* Na4Cd4P2BiSb (space group Pm): r²SCAN mixing enthalpy with respect to R3m Na2Cd2PSb and R3m Na2Cd2PBi 0.647 meV atom⁻¹